| Compound | Space group | Case | Functional | Remark | Result |
|---|---|---|---|---|---|
| BaSrZr2O6 | #38 | ε_[010] = -0.75%, uniaxial | PBE0@PBE | - | calculated min. direct gap 6.103 eV |
| In5AlP6 | Pm | +1% biaxial strain in the (001) plane | PBE | - | calculated min. direct gap 0.702 eV |
| Rb4PtPd | #166 | - | PBEsol | - | cell volume per atom 40.3 Å^3/atom |
| ScGaO3 | #8 | ε_biax = -2.4% in the (010) plane | r2SCAN+D3(BJ) | doubtful | directionally averaged hole effective mass (harmonic mean) 1.958 m_e |